## amorphous In-Ga mixed oxide with a molar In-to-Ga ratio of 1:5, Ga atom (bonded to 4 O; 3.80 Å from the defect) at an O vacancy (charge +2; the missing O was bonded to 1 In and 2 Ga; nearest metals Ga at 2.0 Å, In at 2.4 Å, Ga at 2.5 Å, Ga at 3.4 Å and Ga at 3.7 Å)
r²SCAN results
remark: such values missed their lab check; a learned potential made the glass; the structure isn't a minimum in HSE06; includes a lasting rearrangement of the glass
⁷¹Ga quadrupolar coupling constant C_Q: 28.0 MHz
electric field gradient asymmetry parameter: 0.28

## a-InGaZnO4 cooled at a rate of 3 × 10¹² K/s, Ga atom (bonded to 4 O; 3.84 Å from the defect) at an O vacancy (charge 0; the missing O was bonded to 1 In, 1 Ga and 2 Zn; nearest metals Zn at 1.7 Å, Ga at 1.8 Å, Zn at 2.3 Å, In at 2.4 Å and Zn at 2.9 Å)
r²SCAN results
remark: such values missed their lab check; a learned potential made the glass
⁷¹Ga quadrupolar coupling constant C_Q: -10.6 MHz
electric field gradient asymmetry parameter: 0.60

## amorphous In-Ga-Zn oxide (In:Ga:Zn = 1:2:1), Ga atom (bonded to 4 O; 3.89 Å from the defect) at an O vacancy (charge 0; the missing O was bonded to 2 Ga and 1 Zn; nearest metals Zn at 1.6 Å, Ga at 1.6 Å, Ga at 1.6 Å, Ga at 3.1 Å and Ga at 3.3 Å)
r²SCAN results
remark: such values missed their lab check; a learned potential made the glass; the sign means little, as η is near 1
⁷¹Ga quadrupolar coupling constant C_Q: 12.3 MHz
electric field gradient asymmetry parameter: 0.97

## amorphous In-Ga oxide (In:Ga = 1:2), Ga atom (neighbours O at 1.81, 1.84, 1.93 and 2.14 Å; H at 1.72 Å; nearest metal Ga at 2.78 Å; 1.72 Å from the defect) at an O vacancy holding one H (charge +1; as H on metal; the missing O was bonded to 4 Ga; nearest metals Ga at 1.8 Å, Ga at 2.0 Å, Ga at 2.2 Å, Ga at 2.2 Å and Ga at 3.3 Å)
r²SCAN results
remark: such values missed their lab check; a learned potential made the glass
⁷¹Ga quadrupolar coupling constant C_Q: -25.8 MHz
electric field gradient asymmetry parameter: 0.51

## amorphous In-Ga oxide (In:Ga = 1:1), Ga atom (bonded to 4 O at 1.82 to 1.87 Å) (the 3rd highest in coupling of 3 such), defect-free, quenched sample 4
r²SCAN results
remark: such values missed their lab check; a learned potential made the glass
⁷¹Ga quadrupolar coupling constant C_Q: 14.6 MHz
electric field gradient asymmetry parameter: 0.45

## amorphous InGaZnO_x (In/Ga/Zn molar ratio 1/1/4), Ga atom (bonded to 4 O; 3.54 Å from the defect) at an O vacancy holding one H (charge -1; as H on metal; the missing O was bonded to 1 In and 3 Zn; nearest metals Zn at 1.6 Å, Zn at 1.8 Å, In at 2.0 Å, Zn at 2.1 Å and Zn at 3.5 Å)
HSE06 on r²SCAN geometries results
remark: such values missed their lab check; a learned potential made the glass; it may ionize in a larger cell; metals trap two of the electrons, and in HSE06 such forms are almost never as stable as charge +1
⁷¹Ga quadrupolar coupling constant C_Q: 10.9 MHz

## amorphous InGaZnO_x (In/Ga/Zn molar ratio 1/3/2), Ga atom (bonded to 4 O; 3.77 Å from the defect) at interstitial H (charge -1; as a hydroxyl; nearest metals Zn at 2.5 Å, In at 2.7 Å, Ga at 2.8 Å, In at 2.8 Å and In at 3.0 Å)
r²SCAN results
remark: such values missed their lab check; a learned potential made the glass; metals trap two of the electrons, and in HSE06 such forms are almost never as stable as charge +1; includes a lasting rearrangement of the glass
⁷¹Ga quadrupolar coupling constant C_Q: -22.9 MHz
electric field gradient asymmetry parameter: 0.76

## amorphous InGaZnO_x (In/Ga/Zn molar ratio 2/3/1), Ga atom (bonded to 4 O at 1.80 to 1.90 Å) (the lower in coupling of 2 such), defect-free, quenched sample 1
r²SCAN results
remark: such values missed their lab check; a learned potential made the glass
⁷¹Ga quadrupolar coupling constant C_Q: -19.4 MHz
electric field gradient asymmetry parameter: 0.55

## Ga2O3 with an amorphous structure, Ga atom (bonded to 4 O at 1.83 to 1.93 Å), defect-free, quenched sample 1
r²SCAN results
remark: such values missed their lab check; a learned potential made the glass
⁷¹Ga quadrupolar coupling constant C_Q: -12.3 MHz
electric field gradient asymmetry parameter: 0.07

## amorphous InGaZnO_x (In/Ga/Zn molar ratio 4/2/3), Ga atom (bonded to 5 O; 3.72 Å from the defect) at an O vacancy (charge 0; the missing O was bonded to 3 In; nearest metals In at 1.6 Å, In at 2.0 Å, In at 2.2 Å, Ga at 3.0 Å and Zn at 3.2 Å)
LAK on r²SCAN geometries results
remark: such values missed their lab check; a learned potential made the glass
⁷¹Ga quadrupolar coupling constant C_Q: 18.0 MHz

## amorphous Ga-Zn mixed oxide with a molar Ga-to-Zn ratio of 5:1, Ga atom (bonded to 5 O; 3.55 Å from the defect) at interstitial H (charge -1; as a hydroxyl; nearest metals Ga at 2.6 Å, Zn at 2.7 Å, Ga at 3.1 Å, Ga at 3.2 Å and Ga at 3.3 Å)
LAK on r²SCAN geometries results
remark: such values missed their lab check; a learned potential made the glass; metals trap two of the electrons, and in HSE06 such forms are almost never as stable as charge +1; includes a lasting rearrangement of the glass
⁷¹Ga quadrupolar coupling constant C_Q: -14.1 MHz

## amorphous InGaZnO_x (In/Ga/Zn molar ratio 1/1/2), Ga atom (bonded to 5 O; to 4 O without the defect; 3.14 Å from the defect) at an O vacancy holding one H (charge -1; as H on metal; the missing O was bonded to 2 Ga and 1 Zn; nearest metals In at 1.8 Å, Zn at 2.1 Å, Ga at 2.7 Å, In at 3.0 Å and Ga at 3.1 Å)
r²SCAN results
remark: such values missed their lab check; a learned potential made the glass; it may ionize in a larger cell; metals trap two of the electrons, and in HSE06 such forms are almost never as stable as charge +1
⁷¹Ga quadrupolar coupling constant C_Q: 17.1 MHz
electric field gradient asymmetry parameter: 0.20

## amorphous InGaZnO_x (In/Ga/Zn molar ratio 4/1/1), Ga atom (bonded to 4 O; 3.91 Å from the defect) at interstitial H (charge -1; as a hydroxyl; nearest metals In at 2.4 Å, In at 2.4 Å, In at 2.5 Å, In at 2.9 Å and Ga at 3.0 Å)
r²SCAN results
remark: such values missed their lab check; a learned potential made the glass; metals trap two of the electrons, and in HSE06 such forms are almost never as stable as charge +1; includes a lasting rearrangement of the glass
⁷¹Ga quadrupolar coupling constant C_Q: 17.5 MHz
electric field gradient asymmetry parameter: 0.84

## amorphous In-Ga-Zn oxide (In:Ga:Zn = 2:1:1), Ga atom (bonded to 5 O at 1.87 to 2.02 Å), defect-free, quenched sample 3
r²SCAN with semicore states results
remark: such values missed their lab check; a learned potential made the glass; the sign means little, as η is near 1
⁷¹Ga quadrupolar coupling constant C_Q: 18.5 MHz